BeAg₂SiS₄ (space group I4̄)
functional: DFT-PBEsol
c13: 66.64 GPa
c33: 93.47 GPa
c44: 26.44 GPa
Poisson's ratio (Voigt–Reuss–Hill average): 0.359
longitudinal wave velocity of the polycrystalline aggregate: 5.139 km s⁻¹
polycrystalline transverse sound velocity: 2.412 km s⁻¹

ScRh₂Ag (space group P4/mmm)
functional: DFT-PBEsol
c13: 149.6 GPa
c33: 222.9 GPa
c44: 97.10 GPa
free-carrier plasma energy averaged over all directions: 4.916 eV
ωp (basal plane): 5.170 eV
free-carrier plasma energy in the c direction: 4.365 eV

Ta2Mn (space group I4/mcm)
functional: DFT-HSE06
c13: 75.29 GPa
c33: 257.6 GPa
c44: 80.70 GPa
maximum phonon frequency at Γ (simulation cell): 334.2 cm⁻¹
largest local spin magnetic moment μ_spin: 3.104 Bohr magnetons
Poisson's ratio (Voigt–Reuss–Hill average): 0.281

CaPdLiZn (space group R3m)
functional: DFT-PBEsol
c13: 23.54 GPa
c33: 43.69 GPa
c44: 16.38 GPa
free-carrier plasma energy averaged over all directions: 5.343 eV
ωp (basal plane): 5.675 eV
free-carrier plasma energy in the c direction: 4.607 eV

YInS₂ (space group R3̄m)
functional: DFT-r2SCAN
c13: 28.06 GPa
c33: 86.64 GPa
c44: 21.70 GPa
Poisson's ratio (Voigt–Reuss–Hill average): 0.268
longitudinal wave velocity of the polycrystalline aggregate: 4.347 km s⁻¹
polycrystalline transverse sound velocity: 2.449 km s⁻¹

CsInF2Cl2 (space group P4/mmm)
functional: DFT-PBEsol
c13: 21.29 GPa
c33: 51.59 GPa
c44: 14.52 GPa
median optical transition energy: 9.828 eV
Poisson's ratio (Voigt–Reuss–Hill average): 0.282
longitudinal wave velocity of the polycrystalline aggregate: 4.100 km s⁻¹

Li₂NbBiO₆ (space group R3̄)
functional: DFT-PBEsol
c13: 92.86 GPa
c33: 207.2 GPa
c44: 90.54 GPa
Poisson's ratio (Voigt–Reuss–Hill average): 0.247
longitudinal wave velocity of the polycrystalline aggregate: 6.149 km s⁻¹
polycrystalline transverse sound velocity: 3.564 km s⁻¹

Pt₃Ni₂Ag (space group P4/mmm)
functional: DFT-PBEsol
c13: 185.3 GPa
c33: 273.1 GPa
c44: 95.20 GPa
largest local spin magnetic moment μ_spin: 0.712 Bohr magnetons
Poisson's ratio (Voigt–Reuss–Hill average): 0.341
longitudinal wave velocity of the polycrystalline aggregate: 4.522 km s⁻¹

SrAuP (space group P-6m2)
functional: DFT-PBEsol
c13: 35.10 GPa
c33: 97.13 GPa
c44: 32.29 GPa
Poisson's ratio (Voigt–Reuss–Hill average): 0.281
longitudinal wave velocity of the polycrystalline aggregate: 4.003 km s⁻¹
polycrystalline transverse sound velocity: 2.211 km s⁻¹

MgZnSe₂ (space group R3m)
functional: DFT-PBEsol
c13: 35.64 GPa
c33: 96.34 GPa
c44: 15.98 GPa
Poisson's ratio (Voigt–Reuss–Hill average): 0.338
longitudinal wave velocity of the polycrystalline aggregate: 4.376 km s⁻¹
polycrystalline transverse sound velocity: 2.163 km s⁻¹

ZrLiSi (space group P6̄m2)
functional: DFT-HSE06
c13: 69.49 GPa
c33: 184.3 GPa
c44: 93.47 GPa
Poisson's ratio (Voigt–Reuss–Hill average): 0.194
longitudinal wave velocity of the polycrystalline aggregate: 7.021 km s⁻¹
polycrystalline transverse sound velocity: 4.327 km s⁻¹

MgCdZn3S5 (space group R3m)
functional: DFT-r2SCAN
c13: 44.43 GPa
c33: 129.8 GPa
c44: 21.70 GPa
Poisson's ratio (Voigt–Reuss–Hill average): 0.330
longitudinal wave velocity of the polycrystalline aggregate: 5.214 km s⁻¹
polycrystalline transverse sound velocity: 2.624 km s⁻¹

EuNiZnAl2 (space group I4mm)
functional: DFT-r2SCAN
c13: 63.68 GPa
c33: 111.6 GPa
c44: 49.58 GPa
largest local spin magnetic moment μ_spin: 6.753 Bohr magnetons
Poisson's ratio (Voigt–Reuss–Hill average): 0.297
longitudinal wave velocity of the polycrystalline aggregate: 4.603 km s⁻¹

TiSi₃C₄ (space group P4̄m2)
functional: DFT-PBEsol
c13: 138.8 GPa
c33: 343.8 GPa
c44: 74.74 GPa
Poisson's ratio (Voigt–Reuss–Hill average): 0.300
longitudinal wave velocity of the polycrystalline aggregate: 9.855 km s⁻¹
polycrystalline transverse sound velocity: 5.265 km s⁻¹

InAlO3 (space group R-3)
functional: DFT-r2SCAN
c13: 121.8 GPa
c33: 343.6 GPa
c44: 88.80 GPa
Poisson's ratio (Voigt–Reuss–Hill average): 0.297
longitudinal wave velocity of the polycrystalline aggregate: 7.560 km s⁻¹
polycrystalline transverse sound velocity: 4.059 km s⁻¹

FeCu₄S₄ (space group I4̄2m)
functional: DFT-PBEsol
c13: 77.88 GPa
c33: 127.7 GPa
c44: 38.54 GPa
largest local spin magnetic moment μ_spin: 2.898 Bohr magnetons
Poisson's ratio (Voigt–Reuss–Hill average): 0.334
longitudinal wave velocity of the polycrystalline aggregate: 5.305 km s⁻¹

Mg2HgZnTe4 (space group P3m1)
functional: DFT-PBEsol
c13: 27.22 GPa
c33: 69.68 GPa
c44: 11.21 GPa
Poisson's ratio (Voigt–Reuss–Hill average): 0.345
longitudinal wave velocity of the polycrystalline aggregate: 3.317 km s⁻¹
polycrystalline transverse sound velocity: 1.611 km s⁻¹

Ga2AsSb (space group R-3m)
functional: DFT-r2SCAN
c13: 51.80 GPa
c33: 104.3 GPa
c44: 32.42 GPa
Poisson's ratio (Voigt–Reuss–Hill average): 0.320
longitudinal wave velocity of the polycrystalline aggregate: 4.062 km s⁻¹
polycrystalline transverse sound velocity: 2.088 km s⁻¹

BaPbTe₂ (space group R3̄m)
functional: DFT-PBEsol
c13: 31.28 GPa
c33: 54.90 GPa
c44: 33.41 GPa
Poisson's ratio (Voigt–Reuss–Hill average): 0.278
longitudinal wave velocity of the polycrystalline aggregate: 3.113 km s⁻¹
polycrystalline transverse sound velocity: 1.726 km s⁻¹

Cu₂ZnI₄ (space group I4̄2m)
functional: DFT-PBEsol
c13: 19.12 GPa
c33: 34.44 GPa
c44: 18.08 GPa
Poisson's ratio (Voigt–Reuss–Hill average): 0.273
longitudinal wave velocity of the polycrystalline aggregate: 2.721 km s⁻¹
polycrystalline transverse sound velocity: 1.520 km s⁻¹

Sc₂C (space group R3̄m)
functional: DFT-r2SCAN
c13: 27.11 GPa
c33: 145.9 GPa
c44: 28.89 GPa
Poisson's ratio (Voigt–Reuss–Hill average): 0.252
longitudinal wave velocity of the polycrystalline aggregate: 6.998 km s⁻¹
polycrystalline transverse sound velocity: 4.028 km s⁻¹

YNiGe₂ (space group R3̄m)
functional: DFT-PBEsol
c13: 72.54 GPa
c33: 145.4 GPa
c44: 68.50 GPa
free-carrier plasma energy averaged over all directions: 4.353 eV
ωp (basal plane): 4.304 eV
free-carrier plasma energy in the c direction: 4.448 eV

BaRhAu₂ (space group R3̄m)
functional: DFT-PBEsol
c13: 20.37 GPa
c33: 100.8 GPa
c44: 10.15 GPa
free-carrier plasma energy averaged over all directions: 3.999 eV
ωp (basal plane): 4.647 eV
free-carrier plasma energy in the c direction: 2.188 eV

TiTaAgC (space group R3m)
functional: DFT-PBEsol
c13: 111.9 GPa
c33: 258.6 GPa
c44: 31.84 GPa
free-carrier plasma energy averaged over all directions: 1.670 eV
ωp (basal plane): 1.777 eV
free-carrier plasma energy in the c direction: 1.431 eV

WVS₃Te (space group P3m1)
functional: rVV10
c13: 14.55 GPa
c33: 60.42 GPa
c44: 11.15 GPa
largest local spin magnetic moment μ_spin: 0.755 Bohr magnetons
Poisson's ratio (Voigt–Reuss–Hill average): 0.258

MnAg3S4 (space group I-42m)
functional: DFT-r2SCAN
c13: 57.67 GPa
c33: 62.53 GPa
c44: 10.63 GPa
largest local spin magnetic moment μ_spin: 2.613 Bohr magnetons
Poisson's ratio (Voigt–Reuss–Hill average): 0.431
longitudinal wave velocity of the polycrystalline aggregate: 3.899 km s⁻¹

Sc₂TiZn (space group P4/mmm)
functional: DFT-PBEsol
c13: 66.91 GPa
c33: 112.5 GPa
c44: 65.59 GPa
Poisson's ratio (Voigt–Reuss–Hill average): 0.272
longitudinal wave velocity of the polycrystalline aggregate: 5.558 km s⁻¹
polycrystalline transverse sound velocity: 3.110 km s⁻¹

InB₄P₄Sb (space group I4̄)
functional: DFT-r2SCAN
c13: 75.41 GPa
c33: 237.5 GPa
c44: 125.1 GPa
Poisson's ratio (Voigt–Reuss–Hill average): 0.178
Vickers hardness (empirical model): 15.64 GPa
longitudinal wave velocity of the polycrystalline aggregate: 7.700 km s⁻¹

ZrPt₂Ni (space group P4/mmm)
functional: DFT-HSE06
c13: 162.0 GPa
c33: 354.2 GPa
c44: 119.0 GPa
Poisson's ratio (Voigt–Reuss–Hill average): 0.289
longitudinal wave velocity of the polycrystalline aggregate: 5.001 km s⁻¹
polycrystalline transverse sound velocity: 2.726 km s⁻¹

Zn₃Se₂Te (space group I4̄m2)
functional: DFT-PBEsol
c13: 47.90 GPa
c33: 80.39 GPa
c44: 35.10 GPa
Poisson's ratio (Voigt–Reuss–Hill average): 0.306
longitudinal wave velocity of the polycrystalline aggregate: 4.146 km s⁻¹
polycrystalline transverse sound velocity: 2.192 km s⁻¹

BaPdCdGa (space group R3m)
functional: DFT-HSE06
c13: 26.84 GPa
c33: 55.97 GPa
c44: 13.47 GPa
Poisson's ratio (Voigt–Reuss–Hill average): 0.325
longitudinal wave velocity of the polycrystalline aggregate: 3.229 km s⁻¹
polycrystalline transverse sound velocity: 1.645 km s⁻¹

Au₂CuSn (space group R3m)
functional: DFT-PBEsol
c13: 90.50 GPa
c33: 134.0 GPa
c44: 10.93 GPa
free-carrier plasma energy averaged over all directions: 7.275 eV
ωp (basal plane): 7.388 eV
free-carrier plasma energy in the c direction: 7.044 eV